Calculated properties

formula & functional & energy relative to the initial configuration [eV] \\
\hline
Si: silicon with 2 Cu and 1 H added, in charge state −1, structure 42ad94 & PBEsol & -0.02 \\